Simulation summary

crystal & space group & theory & result \\
\hline
TlBiS2 & R-3m & r2SCAN+rVV10 & principal component of the electric field gradient at the sulfur site -0.46 ×10²¹ V/m²; quadrupole asymmetry parameter for sulfur 0.00; abs(C$_{Q}$) for S 0.775 MHz; position of the highest-frequency peak in the sulfur NQR spectrum 0.387 MHz \\
Y2MgRh5B2 & P4/mbm & DFT-r2SCAN & lightness (L*) 76; redness (a*) 1; colour coordinate b* 4; CIE 1976 a,b chroma 4 \\
tetragonal YCuAgSi$_{2}$ & I$\bar{4}$m2, No. 119 & DFT-r2SCAN & principal component of the electric field gradient at the silver site -3.63 ×10²¹ V/m²; quadrupole asymmetry parameter for silver 0.00; principal component of the electric field gradient at the silicon site 0.76 ×10²¹ V/m²; quadrupole asymmetry parameter for silicon 0.13 \\
orthorhombic TlGaOS & Pca2$_{1}$, No. 29 & r2SCAN+rVV10 & principal component of the electric field gradient at the thallium site -9.08 ×10²¹ V/m²; quadrupole asymmetry parameter for thallium 0.99; principal component of the electric field gradient at the gallium site -6.58 ×10²¹ V/m²; quadrupole asymmetry parameter for gallium 0.49; abs(C$_{Q}$) for Ga 27.2 MHz; position of the highest-frequency peak in the gallium NQR spectrum 14.1 MHz \\